First-principles data

DFT (r2SCAN) predicts that tin on the indium site (site 2 of 2) in Mg12PtIn3 (space group P4/mmm) (1/6 substitution) has a substitution energy of -0.1 eV.